Calculated properties

With rev-vdW-DF2, we obtain for the band of the O-H stretch of OH bonded to Hf (one mode per cell) at the reacting site after the step Hf-O-H* + ZrCl4 → Hf-O-ZrCl3* + HCl (earlier: HfCl4 binds at O-H and loses Cl as HCl, then H2O replaces the grafted group's Cl with OH, releasing HCl (three times)) on α-cristobalite SiO<sub>2</sub>(101) surface with 4.9 single silanol groups per nm² (1.6 nm² per periodic cell) (remark: the product may have lower forms) an average bond length for the stretching mode of 0.969 Å.
With PBE0-D3(BJ), we obtain for gaseous Hf(OMe)4(AsH3) a central-atom-to-ligand Hf-O distance of 1.918 Å, a central-atom-to-ligand Hf-As distance of 3.603 Å, an intrinsic atomic orbital partial charge on the central hafnium of 1.55 e and a Bader partial charge on the Hf centre of 2.69 e.
With HSE06, we obtain for calcium- and tin-codoped wurtzite AlN, with 12.5% and 12.5% of cation sites occupied, respectively (zero pressure, one Al<sub>36</sub>Ca<sub>6</sub>Sn<sub>6</sub>N<sub>48</sub> SQS) (remark: this method missed its lab check) a computed energy gap (counting any defect levels) of 2.38 eV.
Calculations on the dissociation of adsorbed cyclo[CH(SiI)CHCHCHCH] into adsorbed Cp and SiI on the Si-terminated TiSi(210) surface (lattice parameters b < c < a) with RPBE//rev-vdW-DF2 (remark: not checked against measurements) yield a reaction energy for separately adsorbed reactants and products of -0.18 eV.